DFT results

Formula	System	Functional	Remark	⁶⁷Zn quadrupolar coupling constant C_Q [MHz]
amorphous InGaZnO4 (cooled at 270 K/ps)	Zn atom (bonded to 4 O; to 5 O without the defect; 2.21 Å from the defect) at interstitial H (charge -1; as a hydroxyl; nearest metals Zn at 2.2 Å, Zn at 2.3 Å, In at 2.5 Å, In at 2.6 Å and In at 2.7 Å)	LAK on r2SCAN geometries	such values missed their lab check; a learned potential made the glass; metals trap two of the electrons, and in HSE06 such forms are almost never as stable as charge +1; includes a lasting rearrangement of the glass	-21.7